Computed values

- rhombohedral Ag6AsPS6 (space group R3): MACE-MPA-0 (machine-learned potential) (remark: doubtful: it relaxed to a cell whose proportions differ from the given one's by over 8%) cell volume per atom 22.3 A^3/atom
- cubic O3SrTi, Zr dopant on a Sr site, x_Zr = 25%: revTPSS (remark: doubtful: the cells may differ in a second way, such as a distortion that only some of them made, so their differences needn't come from the stated change) calculated largest gap near EF 2.724 eV, calculated E_LUMO − E_HOMO 0.000 eV [measured: undoped O3SrTi (Pm-3m): band gap 3.2 eV (298 K)]
- orthorhombic AgAlS2 (100) (space group Pna21), film thickness 16.4 Å: optB88-vdW VBM depth below vacuum 6.05 eV
- rhombohedral ClHYZr (space group R3m), Bi dopant on an Y site, sublattice concentration 1/7: DFT-PBEsol density of electronic states g(E) within roughly 0.4 eV on either side of the Fermi level 0.664 states/eV per atom